DFT results

We ran r2SCAN+D3(BJ)-ATM on K2RuCl4Br2 [I4/mmm, #139] and found that its mean atomic volume is 26.8 Å³/atom.